Computed values

ZrVS2Se2 [Pm] by PBE+D3(BJ) → avg. interlayer spacing 5.772 angstrom
ordered In0.5Ga0.5Se [Cm] by PBE+D3(BJ) → avg. interlayer spacing 8.140 angstrom